Computed values

We ran DFT-LDA on NiSi (space group P4/nmm) and found that its density of electronic states g(E) within roughly 0.2 eV on either side of the Fermi level is 0.283 states/eV per atom and its Fermi-surface average of v_F is 5.853 10⁵ m/s. We ran r²SCAN on AlV2C MAX phase (+1.5% uniaxial strain along [1-100]) and found that its density of electronic states g(E) within roughly 0.2 eV on either side of the Fermi level is 0.554 states/eV per atom, its strain energy E_s is 2.504 meV atom⁻¹ and its applied uniaxial stress (σ > 0 for tension) is 4.616 GPa. We ran DFT-LDA on Zr3S5Te (space group P3m1) (at 6 GPa) and found that its density of electronic states g(E) within roughly 0.2 eV on either side of the Fermi level is 0.237 states/eV per atom. We ran MS0 on SrHfPt (space group P4/nmm) and found that its density of electronic states g(E) within roughly 0.2 eV on either side of the Fermi level is 0.779 states/eV per atom. When BiSbAs2 (space group R3m) (-1% uniaxial strain along [1-100]) is calculated with r²SCAN+D3(BJ), the density of electronic states g(E) within roughly 0.2 eV on either side of the Fermi level is 0.156 states/eV per atom, the strain energy E_s is 0.620 meV atom⁻¹ and the applied uniaxial stress (σ > 0 for tension) is -0.707 GPa. When infinite-layer CuCaO2 (+2% uniaxial strain along [100], other dimensions held) is calculated with GGA-PBEsol, the density of electronic states g(E) within roughly 0.2 eV on either side of the Fermi level is 0.181 states/eV per atom, the Fermi-surface average of v_F is 6.563 10⁵ m/s, the strain energy E_s is 4.411 meV atom⁻¹ and the applied uniaxial stress (σ > 0 for tension) is 5.945 GPa. When VTi (space group Cmmm) (on the lattice of TiNb) is calculated with HSE, the density of electronic states g(E) within roughly 0.2 eV on either side of the Fermi level is 0.392 states/eV per atom, the near-E_F spin polarization is -95.25 % and the maximum site-projected spin moment is 2.581 μ_B. We ran MS2 on Pb2AsI (space group R3m) and found that its density of electronic states g(E) within roughly 0.2 eV on either side of the Fermi level is 0.059 states/eV per atom. We ran optB88-vdW on TiCd (space group P-6m2) (on the lattice of MgTi) and found that its density of electronic states g(E) within roughly 0.2 eV on either side of the Fermi level is 0.796 states/eV per atom. When AlRh3Y2 (space group R-3m) is calculated with AM05, the density of electronic states g(E) within roughly 0.2 eV on either side of the Fermi level is 0.442 states/eV per atom. When ZnPdLa2As2O2 (space group P-4m2) (+1.6% biaxial strain in the (110) plane) is calculated with DFT-LDA, the density of electronic states g(E) within roughly 0.2 eV on either side of the Fermi level is 0.468 states/eV per atom. We ran WC on Ga3B2As4Sb (space group Imm2) and found that its density of electronic states g(E) within roughly 0.2 eV on either side of the Fermi level is 0.047 states/eV per atom.